PET-OMat-S (machine-learned potential) run on Y₄ZnAl [P4/mmm] finished: lowest ω_opt(Γ) (< 0 if imaginary) = 67.87 1/cm
GGA-PBEsol run on Co2Cu5 [C2/m], (100) surface, 12.3 Å film finished: electronic density of states near the Fermi level (within about 0.2 eV) = 0.740 states/eV per atom, DOS spin polarization near EF = -52.88 %, maximum atom-resolved spin moment = 1.679 μ_B
HISS+SOC run on (010) La₃Al₄Ge₂ surface [C2/m], thickness t = 4.3 Å finished: computed E_gap = 0.00 eV
PBEsol+D3(BJ) run on AlB2P2As [I-4m2] (remark: doubtful: it includes the strain energy of another functional's geometry) finished: formation enthalpy = -0.15 eV per atom
HSE06 run on MgTi5N6 [C2/m], Bi substituting for Ti (site 1 of 3), 1 in 15 finished: substitution energy = 9.54 eV
r2SCAN0 run on ordered Ba₀.₅Sr₀.₅SnO₂ [Pmm2] finished: computed E_gap = 2.85 eV
GGA-PBEsol run on AlB2-type TaB₂ [P6/mmm], calcium-for-tantalum substitution (Ca_{Ta}), substituted fraction x = 1/24 finished: substitution energy = 0.41 eV
GGA-PBEsol run on (110) Ru₂CoCuAl₂ surface [P4/mmm], thickness t = 4.1 Å finished: γ_surf = 2.27 J/m2
r2SCAN+SOC run on Hf₂ZnC [P6₃/mmc] finished: electronic density of states near the Fermi level (within about 0.4 eV) = 0.514 states/eV per atom
r2SCAN+SOC run on (101) Hf₂Ti₄In₂C surface [I4/mmm], thickness t = 19.6 Å finished: computed E_gap = 0.00 eV
rMS-RPBEl run on ordered IrGa₀.₂Al₀.₈ [P4/mmm] finished: electronic density of states near the Fermi level (within about 0.4 eV) = 0.380 states/eV per atom
HSE06 run on MgY3N [R-3c], (10-10) surface, 5.9 Å film finished: computed E_gap = 0.00 eV
GGA-PBEsol run on (110) Zr₂Pt₂GaBi surface [I-42d], thickness t = 8.9 Å finished: workfunction = 3.97 eV
r²SCAN run on TiVO4, (110) film, about 14 Å thick ({112} on the underlying tetragonal axes), with Se for the outermost O (remark: doubtful: the cell isn't fully relaxed) finished: maximum atom-resolved spin moment = 1.231 μ_B
r2SCAN+rVV10 run on InGa3Se4, neutral Se vacancy (site 2 of 4) in a sheet, 32-atom cell, from the pure elements (remark: doubtful: it includes the strain energy of another functional's geometry) finished: defect formation energy = 3.29 eV
HSE06 run on (010) TaCo₆Al₅ surface [Cmmm], thickness t = 18.3 Å finished: electronic density of states near the Fermi level (within about 0.2 eV) = 0.305 states/eV per atom, DOS spin polarization near EF = 9.66 %, maximum atom-resolved spin moment = 1.437 μ_B
MACE-MPA-0 (machine-learned potential) run on Ca₂Sr₆NiPd [Amm2] finished: volume = 43.4 Å³/atom
WC run on Y2Ga3Al3 [Pmmm], neutral Y vacancy, 32-atom cell finished: electronic density of states near the Fermi level (within about 0.4 eV) = 0.375 states/eV per atom
LDA run on LaRhPdSbAs, (100)-oriented film, approximately 9 Å thick, indexed in the unit cell of the ordered structure finished: electronic density of states near the Fermi level (within about 0.2 eV) = 0.627 states/eV per atom
GGA-PBEsol run on IrGa4Al [I4/mcm], Li substituting for Ga, 1 in 16 (remark: doubtful) finished: substitution energy = -0.01 eV
GGA-PBEsol run on BaSi₂ [Pnma], palladium-for-silicon substitution (Pd_{Si}) (site 3 of 3), substituted fraction x = 1/16 finished: a-axis length = 8.656 Å, b = 6.535 Å, c = 11.51 Å, average distance from the impurity site to the 3 nearest atoms = 2.528 Å, per-atom volume change ΔV/V0 = -2.334 %
r²SCAN run on ordered Pb₂BiI₀.₂₅Br₀.₇₅ [R-3m] finished: formation enthalpy = -0.41 eV per atom
MACE-MPA-0 (machine-learned potential) run on Ba₂HfTe₄ [P2₁/m], vanadium-for-hafnium substitution, substituted fraction x = 1/4 finished: substitution energy = 1.41 eV
HSE06 run on La₂HfZrO₇ [Imma], neutral vacant oxygen site (Va_{O}) (next to 1 Hf and 1 Zr), 44 atoms per supercell finished: mean outward relaxation of the nearest neighbours around the defect = 0.002 Å, maximum displacement of a host atom from its unrelaxed position = 0.109 Å